Computed values

In7PSb6 [I-4m2] was studied in SevenNet-0 (machine-learned potential), where its elastic modulus C44 equals 15.52 GPa, its Poisson's ratio (Voigt–Reuss–Hill average) equals 0.350, its Vickers hardness predicted by an empirical model equals 1.940 GPa, its vL (polycrystal) equals 3.242 km/s, its vt (polycrystal) equals 1.556 km/s and its elastic-constant Debye temperature TD equals 159.2 K.

PtAuAgZn [P4mm] was studied in PET-MAD-S 1.6 (machine-learned potential), where its lowest optical phonon frequency at Γ (imaginary shown as negative) equals 57.24 cm-1.